DFT results

Calculations on B4NPAs2 in R3m with GFN1-xTB (tight binding) yield a minimum optical phonon frequency ω_min at the Γ point (imaginary modes negative) of 110.0 cm^-1.

Calculations on Cs4PbCl6 in R-3c (biaxial ε_∥ = -0.8%, (11-20) plane) with PET-OMAD-S (machine-learned potential) yield a ΔE vs. the undeformed cell of 0.383 meV per atom and a mean in-plane stress (negative in compression) of -0.207 GPa.

With GFN1-xTB (tight binding), we obtain for GaAlAs2 in P3m1 a VRH shear modulus G of 29.42 GPa, an E_Hill of 76.11 GPa, an elastic stiffness c11 of 104.7 GPa, an elastic stiffness c12 of 46.45 GPa, an elastic stiffness c13 of 31.66 GPa and an elastic stiffness c33 of 124.3 GPa.

Calculations on PbHgZnS3 in P3m1 with PBE0@PBE yield a computed band gap of 2.27 eV.